Simulation summary

| Formula | System | Functional | Remark | Result |
|---|---|---|---|---|
| (0001) surface of β-Si3N4 terminated by Cl (6.0 nm⁻²) and NH (6.0 nm⁻²) | etch step (*N)2(*NH)SiCl + HF(g) + H2O(g) → (*N)2(*NH)SiF + HCl(g) + H2O(g) (HF replacing Cl, with H2O as the proton's relay), lateral cell size: 1.50 nm² | rev-vdW-DF2//r2SCAN+rVV10 | not checked against measurements | co-adsorption energy of the two reactant molecules (negative if bound) -0.65 eV; ΣE(isolated products) − ΣE(isolated reactants) -0.54 eV; relative energy of the adsorbed product state (separated reactants = 0) -1.18 eV; energy to remove the two co-adsorbed product molecules to the gas phase 0.64 eV |
| H/Ge(111) at a coverage of one H on every top-layer Ge atom | etch step (*Ge)GeF3 + HF(g) + HF(g) → *GeH + GeF4(g) + HF(g) (HF breaking the last Ge-Ge back bond, with a second HF as the proton's relay; once the site has reacted with 2 HF), lateral cell size: 1.25 nm² | HSE06-D3(BJ)//r2SCAN+rVV10 with a ωB97M-V cluster correction | not checked against measurements | co-adsorption energy of the two reactant molecules (negative if bound) -0.81 eV |
| amorphous SiO2 with 1.4 free OH per nm² | etch step (*O)3Si(OH) + H2O(g) + H2O(g) → (*O)2Si(OH)2 + *OH + H2O(g) (H2O breaking the Si-O back bond, with a second H2O as the proton's relay), at the Si that starts bonded to O at 1.62, O at 1.64, O at 1.64 and O at 1.66 Å, whose 1.66 Å bond breaks, 1.45 nm² cell | rev-vdW-DF2//r2SCAN+rVV10 | not checked against measurements; one patch of a glass that a learned potential made; one site of one small amorphous model; the surface is metastable, as it has a lower form | co-adsorption energy of the two reactant molecules (negative if bound) -1.80 eV; ΣE(isolated products) − ΣE(isolated reactants) -1.70 eV; relative energy of the adsorbed product state (separated reactants = 0) -2.12 eV; desorption energy E_des of the volatile product 0.42 eV |